Calculations on Cu4ZrSnSe6 in #8 with MACE-MPA-0 (machine-learned potential) yield an E_f of -0.44 eV atom⁻¹.